Computed values

We ran r²SCAN on a Ga atom (with a share of the trapped electrons; neighbours O at 1.87, 1.88 and 1.93 Å; nearest metal In at 2.95 Å; 3.69 Å from the defect) at interstitial H (charge -1; as a hydroxyl; nearest metals Ga at 2.2 Å, Ga at 2.5 Å, Ga at 2.7 Å, Zn at 2.8 Å and In at 3.0 Å) in a-InGaZnO4 (remark: not checked against measurements; a learned potential made the glass; metals trap two of the electrons, and in HSE06 such forms are almost never as stable as charge +1; includes a lasting rearrangement of the glass; without the cell's charged background, about 0.2 eV higher per unit of positive charge; with the core hole its sign may differ) and found that its initial-state Ga 1s binding energy relative to the average for gallium in the defect-free film is 0.03 eV and its Ga 1s binding energy shift in the initial-state approximation, relative to the same atom without the defect is 0.59 eV.